Cs2MnI4 in P2_1/m
functional: r2SCAN+U+rVV10
energy above hull: 5 meV/atom
density: 4.23 g/cm³
formation energy with spin-orbit coupling: -1.393 eV/atom

Ag6PtCl12 in R-3
functional: r2SCAN+rVV10
volume: 22.6 Å³/atom